compound; case; functional; remark; result
pristine NiAl(110); "surface Al atom (bonded to 6 Ni and 2 Al, and to 2 F of the adsorbate; 0.3 Å above the adsorbate-free surface's top heavy atom) beside reacted F2 (split into 2 × F (on Al)), coverage 1.08 per nm²"; RPBE ΔSCF on r²SCAN+rVV10 geometries; "its lab check passed, but had no case like this; its calibration, in a metal, may not carry over; other products may be lower"; Fermi-referenced Al 2p3/2 XPS binding energy calibrated to a single measured peak 73.62 eV
Al2O3 (amorphous, 7.2 surface OH per nm²); "Al atom (in C6H19AlN3; bonded to 3 N, and to O of the surface) of reacted Al(NMe2)3 (turned into C6H19AlN3 (with H from the slab, on Al and O)), coverage 0.90 per nm²"; r²SCAN ΔSCF on r²SCAN+rVV10 geometries; "its lab check passed, but had no case like this; one small patch, and a learned potential made the glass; the surface is metastable, as it has a lower form; its calibration, in a metal, may not carry over; other products may be lower"; Al 2p3/2 BE (vs. E_vac of the adsorbate-free surface, one-point calibration to experiment) 79.26 eV